Simulation summary

[r²SCAN+rVV10] InAuSe2 (#121), anion: Se: hydrolysis reaction energy ΔE for H2Se generation = 0.15 eV per H₂O